According to hybrid DFT (HSE06), the (010) surface plane of Mo11 Ti1 (Cmmm) (13.2 Å film) (remark: doubtful: it includes the strain energy of another functional's geometry) has a surface energy of 3.22 J/m2.

According to hybrid DFT (HSE06), Fe at the Ga position (Fe_Ga) in Al1 Ga2 N4 Sc1 (Cmmm) (1 in 8) (remark: doubtful: it includes the strain energy of another functional's geometry) has a substitution energy of 0.17 eV.

At the DFT (PBEsol) level, Bi1 F6 Ru1 (R-3) shows a density of states within about 0.4 eV of the Fermi level of 0.551 states/eV per atom, a spin polarisation near the Fermi level of -82.95 % and a largest spin moment on one atom of 0.683 μB.

At the DFT (PBEsol) level, perovskite KVF₃ (remark: not the ground state) shows a largest spin moment on one atom of 2.181 μB.

According to r2SCAN+rVV10, Ag2 F8 Ga1 Ni1 (Cmmm) (remark: doubtful: it includes the strain energy of another functional's geometry) has an energy of formation of -2.04 eV/atom.

At the HISS level, a nanosheet of Bi1 Sb1 Se1 Te2 (Cm) (2 layers) (remark: doubtful) shows an ionization energy of 5.36 eV.

At the DFT (r2SCAN) level, a sheet of WSnS4 (Cm) (2 layers) shows a density of states within about 0.2 eV of the Fermi level of 0.256 states/eV per atom.

According to SevenNet-l3i5 (machine-learned potential), a neutral Cu vacancy (V_Cu) (next to 2 Co, 3 Cu and 7 Ni) in Co1 Cu3 Ni4 (P2/m) (32-atom cell, from the pure elements) has a defect formation energy of 1.29 eV.

At the PET-OMat-S (machine-learned potential) level, Mo2 Nb3 Ta3 (R-3m) shows a bulk modulus of 197 GPa.

At the r2SCAN0 level, trirutile Ta₂VO₆ (remark: not the ground state) shows a calculated widest gap near the Fermi level of 2.628 eV, a calculated gap between filled and empty levels of 2.628 eV and a largest spin moment on one atom of 2.388 μB.

At the r2SCAN+D3(BJ)-ATM level, Zr at the La position (Zr_La) in La1 Pt2 Y1 (Amm2) (1 in 6) shows a substitution energy of 0.43 eV.

At the DFT (r2SCAN) level, a neutral Pd vacancy (Vac_Pd) (site 1 of 4) in Pd9 Ti2 V1 (P4/mmm) (48-atom cell, from the pure elements) shows a defect formation energy of 2.14 eV.

According to DFT (r2SCAN), a neutral Ni vacancy (6-fold site) in NbNi5 (F-43m) (24-atom cell, Nb-rich) has a defect formation energy of 1.30 eV.

At the vdW-DF3-opt1 level, Mo1 Ni2 (I4/mmm) (remark: without LO-TO splitting) shows a top optical phonon of 269 cm-1.

According to hybrid DFT (HSE06), the (010) surface plane of Cr1 Ru5 (Cm) (5.3 Å film) has a density of states within about 0.2 eV of the Fermi level of 0.891 states/eV per atom.

At the r2SCAN+D3(BJ) level, the (110) surface of SrSnO3 (Cmcm) (12.2 Å film) shows an electron affinity of 2.60 eV.